DFT results

crystal & space group & system & functional & volume [Å³/atom] \\
\hline
As4SnS8 & F-43m & at 4.5 GPa & PET-OMAD-S (machine-learned potential) & 21 \\